Crystal & Symmetry & Case & Method & Remark & Result \\
\hline
natisite-type Na$_2$TiGeO$_5$ & - & indium-for-germanium substitution (InGe), 1 out of 4 & r²SCAN & - & length of lattice vector a 6.741 Å; cell parameter along the c axis 5.197 Å; ⟨d⟩ from the doped site to its 4 NNs 2.025 Å; change in average atomic volume 4.138 % \\
Bi$_2$SbGaTe$_6$ & - & sulfur-for-tellurium substitution (STe) (site 5 of 6) in a sheet, 1 out of 12 & HSEsol & doubtful: the cells may differ in a second way, such as a distortion that only some of them made, so their differences needn't come from the stated change & computed largest gap near E$_F$ 0.892 eV \\
Hf2MoGe2 & P4/mbm & - & r²SCAN & - & formation energy per atom -0.67 eV per atom \\
Mg$_4$Bi$_3$ & #220 & neutral bismuth self-interstitial (Bi$_\text{i}$), 28-atom supercell, Bi-rich conditions & r2SCAN+SOC & doubtful: it includes the strain energy of another functional's geometry & E$_f$ 1.76 eV \\
CaNi$_3$O$_4$ & #223 & neutral missing nickel atom (VNi), 32 atoms per supercell & HSE & - & net magnetic moment of the simulation cell (spin only) 2 Bohr magnetons; largest local magnetic moment (spin contribution) 0.293 Bohr magnetons \\
CdHgZn$_2$Se$_4$ & #6 & silver-for-mercury substitution (AgHg), 1 out of 4 & r²SCAN & - & length of lattice vector a 6.933 Å; lattice parameter b 4.119 Å; cell parameter along the c axis 7.165 Å; ⟨d⟩ from the doped site to its 4 NNs 2.593 Å; change in average atomic volume -0.970 % \\
BaRuPF & #129 & - & GGA-PBEsol & - & mean atomic volume 19.1 Å³/atom \\
Nb$_4$ZnSi & #124 & - & PET-OMAD-S (machine-learned potential) & - & lowest zone-center optical phonon frequency (negative if imaginary) 108.0 1/cm \\
Ti$_8$N$_3$O$_2$(110) surface & #12 & slab thickness = 5.0 Å & MACE-MPA-0 (machine-learned potential) & - & specific surface energy 1.89 J m-2 \\
VSiTe & #129 & selenium-for-tellurium substitution (Se$_\text{Te}$), 1 out of 8 & PET-OMat-S (machine-learned potential) & doubtful: it includes the strain energy of another functional's geometry & substitution energy -0.45 eV \\
Zr4Sb2AsP & P-3m1 & - & OFR2 & - & DOS within ~0.4 eV of E$_F$ 0.333 states/eV per atom \\
SrRu$_2$BGe$_2$ & #123 & neutral carbon at an interstitial site (C$_\text{i}$), 24 atoms per supercell & TASK & - & DOS within ~0.4 eV of E$_F$ 0.226 states/eV per atom \\